With PET-OMat-S (machine-learned potential), we obtain for Cs2 Ir1 O6 Rb1 [Fm-3m, cubic] a volume of 20.5 Å³/atom.

With LAK, we obtain for Al1 As1 Ga2 Se3 [Cm, monoclinic] an orientationally averaged effective hole mass (harmonic average) of 0.779 m_e.

Calculations on AgCd2GaS4 [Pmn21] (-4.5% biaxial strain in the (001) plane) with DFT (r2SCAN) yield a first-shell S bond distance (max.) of 2.551 Å and an ε⊥ (normal to the (001) plane) of 4.128 %.

With DFT (r2SCAN), we obtain for Ni7 Rh1 [Fm-3m, cubic] (-0.8% biaxial strain in the (001) plane) a density of electronic states g(E) within roughly 0.2 eV on either side of the Fermi level of 1.197 states/eV per atom, a near-EF spin polarization of -74.16 %, a max. atomic spin moment ms of 0.876 μB, an atomic orbital magnetic moment (most magnetic element) of 0.054 μB, an energy relative to the unstrained structure of 1.314 meV per atom and a half-trace of the in-plane stress tensor (compression negative) of -2.489 GPa.

Calculations on Cl2 O6 P2 Zr1 [P-3m1, trigonal] with SevenNet-0+D3(BJ) (machine-learned potential) yield a bulk modulus B of 35 GPa.

Calculations on Al1 Nb2 O8 V1 [Cm, monoclinic] (spins ferromagnetic) with DFT (r2SCAN) yield a volume of 12.3 Å³/atom.

Calculations on Al2 Co6 Ga1 Zn3 [Cmmm, orthorhombic] with HSE12 yield a density of electronic states g(E) within roughly 0.4 eV on either side of the Fermi level of 0.253 states/eV per atom.

Calculations on AuP3O8 [C2/m] with DFT (r2SCAN) yield a density of 4.536 g cm⁻³, a unit-cell edge length a of 7.697 Å, a unit-cell parameter b of 4.828 Å and a conventional unit cell angle β of 99.58 deg.

Calculations on CaHfN2 [I41/amd] with PET-OMAD-S (machine-learned potential) yield a second-order elastic constant C11 of 376.2 GPa, a second-order elastic constant C12 of 85.80 GPa, a second-order elastic constant C13 of 80.58 GPa, a second-order elastic constant C33 of 334.5 GPa and a second-order elastic constant C44 of -163.3 GPa.

With DFT (PBEsol), we obtain for Cu1 Nb1 [Pm-3m, cubic] a bulk modulus B of 185 GPa.

With MACE-MPA-0 (machine-learned potential), we obtain for Co1 Cu1 Ge2 Sr1 [I-4m2, tetragonal] a second-order elastic constant C44 of 43.39 GPa, an isotropic Poisson ratio (VRH) of 0.271, a longitudinal sound velocity vl (polycrystalline) of 4.146 km/s, a vt (polycrystal) of 2.323 km/s and a Debye temperature derived from elastic moduli of 291.2 K.

With DFT (r2SCAN), we obtain for Al7As4Sb3 [R3] an orientationally averaged effective hole mass (harmonic average) of 0.247 m_e, a GH of 38.91 GPa, a VRH Young's modulus of 97.53 GPa, a second-order elastic constant C11 of 124.5 GPa and a second-order elastic constant C12 of 40.16 GPa.

Calculations on Zn6InO8 [Fm-3m] with DFT (r2SCAN) yield a density of 5.028 g cm⁻³, a mean nearest-neighbor separation of 1.993 Å, a unit-cell edge length a of 9.432 Å and an average of the 4 shortest interatomic distances from the Zn site of 1.972 Å.

Calculations on Mg1 Nb6 Pd3 [Amm2, orthorhombic] with PET-OMat-S (machine-learned potential) yield a bulk modulus B of 149 GPa.

Calculations on Br1 La1 Ni1 O6 [P312, trigonal] (on the lattice of LaNiO6I) with r²SCAN+rVV10 yield a magnetization M of 0.22 μB per atom.

Calculations on Fe4 Hf1 Pd1 [F-43m, cubic] with hybrid DFT (HSE06) yield a magnetization M of 1.73 μB per atom.

Calculations on Hg3 S2 Se2 Zn1 [P3m1, trigonal] with PET-MAD-S 1.6 (machine-learned potential) yield a formation energy from the elements of -0.37 eV atom⁻¹.

With DFT (LDA), we obtain for Au3 Bi1 Se4 [I-42m, tetragonal] a volume of 26.5 Å³/atom.

Calculations on Cr3C2 [P4/mbm] with DFT (PBEsol) (remark: doubtful: the cell's symmetry or starting geometry may have kept it from a lower structure) yield a density of 7.254 g cm⁻³, a mean nearest-neighbor separation of 1.951 Å, a unit-cell edge length a of 5.201 Å, a unit-cell edge length c of 3.047 Å and a d_avg (C site to first-shell neighbours) of 1.684 Å. Experiment gives Cr3C2 (D5_10 type, Pnma) a density of 6.7 g/cm³ (X-ray).

With DFT (PBEsol), we obtain for ramsdellite TiO2 [Pnma, orthorhombic] (+3% uniaxial strain along [010]) an electron band mass of 2.54 m_e. When unstrained TiO2 (anatase, I41/amd) is measured, the electron mass is 1 m_e (smallest effective mass, slightly oxygen-deficient).

Calculations on Al1 Mn5 Pb2 [I4/mmm, tetragonal] with DFT (PBEsol) yield a lowest zone-center optical phonon frequency (negative if imaginary) of -80.96 cm^-1.

Calculations on Al1 Au2 Zr1 [P6_3/mmc, hexagonal] with MACE-MPA-0 (machine-learned potential) yield a formation energy from the elements of -0.56 eV atom⁻¹.

Calculations on Cs1 In1 Te1 [Cmcm, orthorhombic] with r²SCAN+rVV10 (remark: doubtful: it includes the strain energy of another functional's geometry) yield a formation energy from the elements of -0.83 eV atom⁻¹.

With WC, we obtain for Fe6 In1 Si1 [R-3m, rhombohedral] a magnetization M of 1.40 μB per atom.